methylated amorphous SiO2 with 2.8 Si-CH3/nm² and 1.4 OH/nm² (model of SiOCH), thiophene adsorbed, slab cell with a surface area of 1.45 nm² / ωB97M-V//r2SCAN+rVV10 (remark: not checked against measurements; one patch of a glass that a learned potential made; the slab may have a lower form) / molecular adsorption energy, E(surface + molecule) − E(surface) − E(molecule): -0.62 eV
clean W(110), TaCl5 adsorbed on a full inhibitor layer of butanethiol (bound by BuSH → C4H9* + S* + ½ H2; 2.7 per nm²), slab cell with a surface area of 1.48 nm² / rev-vdW-DF2//r2SCAN+rVV10 (remark: not checked against measurements; it binds more strongly between the inhibitors) / molecular adsorption energy, E(surface + molecule) − E(surface) − E(molecule): -0.76 eV